DFT (r2SCAN) gives AuZn2Sn [Cm] a nearest neighbours (Au–Zn) of 2.63 Å and a nearest neighbours (Zn–Sn) of 2.77 Å.
DFT (r2SCAN) predicts that monoclinic TlHgVO<sub>5</sub> [C2/c] has a distance to the next valence band of 0.25 eV.
DFT (r2SCAN) gives tetragonal Fe<sub>5</sub>Ni<sub>4</sub> [I4/mmm] an interband ε2 (3 eV) of 15 and an interband ε2 (5 eV) of 5.7.
Experimentally, BaCO3 (Pnma) has a refractive index of 1.6 (pigment). r²SCAN shifted to the HSE06 gap gives orthorhombic BaCO<sub>3</sub> [Pmmn] a refractive index at 589 nm (along a) of 1.65, a refractive index at 589 nm (along b) of 1.83 and a refractive index at 589 nm (along c) of 1.80.
r²SCAN+rVV10 predicts that Cs2Ti2S9 [R3] has a bulk modulus of 19 GPa.
r²SCAN+U predicts that CaMo2O4 [Pmmn] has a distance to the next valence band of its spin of 0.00 eV.
DFT (r2SCAN) predicts that Nb2Mn5AlB2 [P4/mbm] has a field gradient Vzz (Nb) of 3.52 ×10²¹ V/m², a field gradient's asymmetry (Nb) of 0.00, a quadrupole coupling size (Nb) of 27.2 MHz, a highest NQR line (Nb) of 4.53 MHz, a field gradient Vzz (Al) of 0.35 ×10²¹ V/m² and a field gradient's asymmetry (Al) of 0.00.
hybrid DFT (HSE06) predicts that orthorhombic Hf<sub>3</sub>Ru<sub>4</sub>Ge [Pmmm] has a calculated band gap of 0.00 eV.
r²SCAN+rVV10 gives monoclinic AgC<sub>5</sub>O<sub>3</sub>NH<sub>4</sub>S [C2] a quadrupole coupling size (S) of 1.36 MHz and a highest NQR line (S) of 0.702 MHz.
DFT (r2SCAN) predicts that Sr2Rh2Ir [Immm] has a states at Fermi level with spin-orbit coupling of 0.59 per eV per atom.
DFT (r2SCAN) predicts that monoclinic Mg<sub>2</sub>Ag<sub>8</sub>Ga [C2/m] has a mean Bader basin volume (Mg) of 6.3 Å³, a mean Bader basin volume (Ag) of 20.3 Å³ and a mean Bader basin volume (Ga) of 15.7 Å³.
DFT (r2SCAN) gives tetragonal BaIrAgIn<sub>2</sub> [P4/mmm] a plasma frequency of 2.76 eV, a rms Fermi velocity of 4.88 ×10⁵ m/s, a resistivity times mean free path of 38.6 ×10⁻¹⁶ Ω m², a lowest plasma frequency of 2.31 eV, a highest plasma frequency of 2.96 eV and a resistivity times mean free path along best axis of 36.6 ×10⁻¹⁶ Ω m².
r²SCAN+rVV10 gives triclinic C<sub>12</sub>H<sub>16</sub>BrFN<sub>2</sub>Pd [P-1] a field gradient Vzz (Br) of 25.1 ×10²¹ V/m², a field gradient's asymmetry (Br) of 0.24, a quadrupole coupling size (Br) of 187 MHz, a highest NQR line (Br) of 94.6 MHz, a field gradient Vzz (F) of 27.1 ×10²¹ V/m² and a field gradient's asymmetry (F) of 0.14.
r²SCAN + spin-orbit coupling predicts that cubic ScCo<sub>4</sub>Ru [F-43m] has a spin magnetisation of 1.23 T.
r²SCAN+rVV10 predicts that monoclinic Na<sub>2</sub>SrNpTe<sub>4</sub> [P2/m] has a mean Bader basin volume (Na) of 10.4 Å³, a mean Bader basin volume (Sr) of 19.9 Å³, a mean Bader basin volume (Np) of 22.8 Å³ and a mean Bader basin volume (Te) of 50.5 Å³.
DFT (r2SCAN) gives triclinic K<sub>2</sub>VSe<sub>3</sub> [P-1] a mean spins within spheres (V) of 0.51 μB.
hybrid DFT (HSE06) predicts that Ra2YPuO6 [Fm-3m] has a calculated band gap of 3.09 eV.
r²SCAN+rVV10 gives monoclinic CdNpBr<sub>6</sub> [C2/m] a band centre from the valence band top (filled shells, Br 4p) of -1.68 eV.
r²SCAN+U predicts that cubic CaCu<sub>3</sub>Ni<sub>4</sub>O<sub>12</sub> [Im-3] has an elastic constant (C11) of 322 GPa, an elastic constant (C12) of 127 GPa and an elastic constant (C44) of 93.7 GPa.
DFT (r2SCAN) predicts that rhombohedral Sc<sub>8</sub>NSe<sub>3</sub>S<sub>3</sub> [R-3m] has a mean Bader charge (Sc) of 1.54 e, a mean Bader charge (N) of -2.13 e, a mean Bader charge (Se) of -1.57 e and a mean Bader charge (S) of -1.81 e.
DFT (r2SCAN) gives 2H-AlN an electrons per atom (filled shells, Al 3p) of 0.8, a band centre from the valence band top (filled shells, Al 3p) of -3.00 eV, an electrons per atom (filled shells, N 2p) of 4.6 and a band centre from the valence band top (filled shells, N 2p) of -2.31 eV.
DFT (r2SCAN) gives monoclinic Ba<sub>3</sub>Ca<sub>2</sub>Au<sub>4</sub> [C2/m] a daylight through a 10 nm film of 59 %, a width of hyperbolic range of 0.00 eV and a mean interband ε2 from 800 to 2500 nm of 36.
DFT (r2SCAN) predicts that tetragonal Ni<sub>8</sub>Ga [I4/mmm] (remark: metallic, and in good metals electrons carry most of the heat) has a bulk over shear modulus of 2.22, a longitudinal sound speed of 6.04 km/s, a transverse sound speed of 3.21 km/s, a mean sound speed of 3.58 km/s, a Debye temperature of 483 K and a minimum lattice thermal conductivity of 1.4 W/(m K).
DFT (r2SCAN) gives tetragonal Sr<sub>2</sub>AuGa<sub>3</sub>Al<sub>4</sub> [P-4m2] an electrons per atom (filled shells, Al 3p) of 2.3 and a band centre from the Fermi level (filled shells, Al 3p) of -3.36 eV.